DFT (PBEsol) run on Fe6Ga [R-3m, no. 166] finished: C13 = 67.67 GPa, C33 = 380.3 GPa, C44 = 67.93 GPa, maximum atom-resolved spin moment = 2.283 μB, ν_VRH = 0.283, speed of sound (longitudinal, polycrystalline) = 5.654 km s⁻¹
HSE12 run on GaIn3Se2Te2 [Pm, no. 6], two-dimensional structure, layer count 2 finished: computed minimum direct band gap = 1.778 eV
DFT-LDA run on GeNi6Zn2 [P-62m, no. 189], neutral point defect Ge_Ni (12-fold site), 27-atom supercell, elemental reference states (remark: doubtful: it includes the strain energy of another functional's geometry) finished: defect formation energy = 0.19 eV
DFT (PBEsol) run on CrCu2S8Ti3 [R-3m, no. 166], point defect N_S (next to 1 Cu and 3 Ti), substitution level 1/16 (remark: not the ground state) finished: substitutional energy = 0.61 eV
OFR2 run on CuSi3Y [P2/m, no. 10], (100) facet, slab thickness = 7.9 Å finished: work function = 4.07 eV
AM05 run on CGaZr2 [R3m, no. 160], point defect In_Ga, substitution level 1/7 (remark: doubtful: it includes the strain energy of another functional's geometry) finished: substitutional energy = 0.18 eV
HSE12s run on CaCo4Sn6, (001)-oriented slab, roughly 9 angstroms thick, using the ordered phase's crystallographic axes, outermost tin atoms replaced by silicon finished: computed energy band gap = 0.00 eV
PBEsol+DMFT run on pyroxene-type FeGeO3, (110) facet, slab thickness = 13.0 Å finished: highest long-lived on-site d-electron moment in the paramagnetic (PM) phase = 3.863 μB, maximum instantaneous local moment of a d shell = 3.883 μB
MACE-MPA-0 (machine-learned potential) run on VPt3 [Pm-3m], Cr substituting for V, 1 in 8 finished: substitutional energy = 0.44 eV
N12 run on C2SV4Zn [P-6m2, no. 187] (remark: doubtful: it includes the strain energy of another functional's geometry) finished: formation energy from the elements = -0.59 eV per atom
DFT (PBEsol) run on Tl2ZrCl4Br2 [C2/m], I substituting for Br, 1 in 8 finished: computed width of the largest electronic gap close to EF = 2.662 eV, computed energy gap between occupied and unoccupied states = 2.662 eV
BLYP+D3 run on Ga2In4Se3Te3 [P3m1, no. 156], point defect Bi_Te (site 3 of 3), substitution level 1/9 (remark: doubtful: it includes the strain energy of another functional's geometry) finished: substitutional energy = 1.41 eV